Calculations on an Ag_i center in InAl7N8 (No. 8) (an ordered alloy, with chemical potentials relative to the elements of -0.19 eV for Ag) with r2SCAN with HSE06 band edges (remark: a lower state may be missing; not checked against measurements) yield a formation energy with Fermi level at valence band top (charge +1) of 3.87 eV, a formation energy with Fermi level at valence band top (charge -1) of 12.94 eV and a formation energy with Fermi level in mid gap of 6.13 eV.
With r2SCAN with HSE06 band edges, we obtain for P on O's site in cubic Y2O3 (Ia-3) (in the growth that favours it most, with chemical potentials relative to the elements of -0.07 eV for P and -4.01 eV for O) (remark: an unsure finite-size correction; not checked against measurements) a formation energy with Fermi level at valence band top (charge +5) of -9.51 eV, a formation energy with Fermi level at valence band top (charge +4) of -6.76 eV and a formation energy with Fermi level at valence band top (charge +3) of -4.67 eV.
Calculations on a Ga_Al center in alpha-Al2O3 (in the growth that favours it most, with chemical potentials relative to the elements of -3.57 eV for Ga and -6.62 eV for Al) with r2SCAN with HSE06 band edges (remark: not checked against measurements) yield a formation energy with Fermi level at valence band top (charge 0) of 0.17 eV, a formation energy with Fermi level at valence band top (charge -1) of 8.01 eV, a formation energy with Fermi level at valence band top (charge -2) of 15.35 eV and a formation energy with Fermi level in mid gap of 0.17 eV.
With r2SCAN+rVV10 with HSE06 band edges + a polaron self-interaction correction, we obtain for a Ba_B center in h-BN (in the growth that favours it most, with chemical potentials relative to the elements of -1.22 eV for Ba and -1.77 eV for B) (remark: not converged with the cell's size; not checked against measurements) a formation energy with Fermi level at valence band top (charge 0) of 5.93 eV.
Calculations on In on Ga's site in zinc-blende GaSb (F-43m) (in the growth that favours it most, with chemical potentials relative to the elements of -0.41 eV for In and -0.42 eV for Ga) with r2SCAN+rVV10 with HSE06 band edges (remark: an unsure finite-size correction; not checked against measurements) yield a formation energy with Fermi level at valence band top (charge 0) of 0.14 eV and a formation energy with Fermi level in mid gap of 0.14 eV.
Calculations on a P_As center in zinc-blende GaAs (in the growth that favours it most, with chemical potentials relative to the elements of -0.14 eV for P and 0 eV for As) with r2SCAN with HSE06 band edges (remark: not checked against measurements) yield a formation energy with Fermi level at valence band top (charge 0) of 0.05 eV and a formation energy with Fermi level in mid gap of 0.05 eV.
Calculations on a Si_O center in monoclinic HfO2 (on the 4e site with 3 Hf + 1 O neighbours at a mean 2.19 Å, in the growth that favours it most, with chemical potentials relative to the elements of 0 eV for Si and -4.85 eV for O) with r2SCAN with HSE06 band edges (remark: not checked against measurements) yield a formation energy with Fermi level at valence band top (charge +3) of -5.62 eV, a formation energy with Fermi level at valence band top (charge +2) of -2.83 eV, a formation energy with Fermi level at valence band top (charge +1) of 1.52 eV, a formation energy with Fermi level at valence band top (charge 0) of 5.56 eV, a formation energy with Fermi level at valence band top (charge -1) of 10.22 eV and a formation energy with Fermi level at valence band top (charge -2) of 14.87 eV.
With r2SCAN with HSE06 band edges, we obtain for a Mg_Ga center in corundum-type Ga2O3 (in the growth that favours it most, with chemical potentials relative to the elements of -5.3 eV for Mg and -3.53 eV for Ga) (remark: not checked against measurements) a formation energy with Fermi level at valence band top (charge +1) of 1.84 eV, a formation energy with Fermi level at valence band top (charge -1) of 3.34 eV and a formation energy with Fermi level in mid gap of 1.02 eV.
With r2SCAN with HSE06 band edges, we obtain for Fe on Al's site in α-AlF3 (R-3c) (in the growth that favours it most, with chemical potentials relative to the elements of -0.47 eV for Fe and -5.44 eV for Al) (remark: not checked against measurements) a formation energy with Fermi level at valence band top (charge +2) of -2.00 eV, a formation energy with Fermi level at valence band top (charge +1) of -1.28 eV, a formation energy with Fermi level at valence band top (charge 0) of 0.31 eV, a formation energy with Fermi level at valence band top (charge -1) of 7.14 eV and a formation energy with Fermi level in mid gap of 0.31 eV.
With r2SCAN with HSE06 band edges, we obtain for Pd on La's site in hexagonal La2O3 (P-3m1) (in the growth that favours it most, with chemical potentials relative to the elements of -0.51 eV for Pd and -7.53 eV for La) (remark: not checked against measurements) a formation energy with Fermi level at valence band top (charge +3) of -1.10 eV, a formation energy with Fermi level at valence band top (charge +2) of -0.28 eV, a formation energy with Fermi level at valence band top (charge +1) of 0.57 eV, a formation energy with Fermi level at valence band top (charge 0) of 2.19 eV, a formation energy with Fermi level at valence band top (charge -1) of 3.55 eV and a formation energy with Fermi level at valence band top (charge -2) of 6.99 eV.
With r2SCAN with HSE06 band edges, we obtain for a H_O center in tetragonal PbTiO3 (on the 1b site with 1 Ti neighbours at a mean 1.76 Å, in the growth that favours it most, with chemical potentials relative to the elements of -0.71 eV for H and -2.69 eV for O) (remark: not checked against measurements) a formation energy with Fermi level at valence band top (charge +1) of 0.23 eV and a formation energy with Fermi level in mid gap of 1.76 eV.
Calculations on a Zn_i center in 2H-MoS2 (No. 194) (in the growth that favours it most, with chemical potentials relative to the elements of -0.46 eV for Zn) with r2SCAN+rVV10 with HSE06 band edges (remark: a lower state may be missing; not checked against measurements) yield a formation energy with Fermi level at valence band top (charge +2) of 0.54 eV, a formation energy with Fermi level at valence band top (charge +1) of 1.08 eV, a formation energy with Fermi level at valence band top (charge 0) of 1.94 eV and a formation energy with Fermi level in mid gap of 1.82 eV.